NO adsorbed on Rh(111) with a precoverage of 3.0 PF3 nm⁻², 1.01 nm² surface supercell / rev-vdW-DF2 / adsorbate net charge from Bader charge analysis: -0.46 e / work-function difference between the surface with and without the adsorbate: 0.10 eV / top harmonic vibrational frequency of the adsorbed species: 1488 cm-1
CH3 on the TMM-covered Ru(10-15) surface (2.2 TMM nm⁻²), 1.35 nm² cell, tmm: trimethylenemethane / rev-vdW-DF2 (remark: the layer rearranges into a lower form than its reference; the layer has a lower arrangement that the search missed; the search may have missed a lower arrangement of the layer) / adsorbate net charge from Bader charge analysis: -0.30 e / work-function difference between the surface with and without the adsorbate: -0.09 eV / top harmonic vibrational frequency of the adsorbed species: 2994 cm-1